Simulation summary

Formula & Symmetry & System & Method & Result \\
\hline
La4Pt3Ge4 & C2/m, No. 12 & - & DFT-r2SCAN & V/N 22.9 Å³/atom \\
LiTi3C2 & P63/mmc, No. 194 & non-spin-polarized & DFT-r2SCAN & density 3.50 g/cm^3; cohesive energy (E_coh) 5.77 eV per atom; density of states at the Fermi level 0.62 per eV per atom \\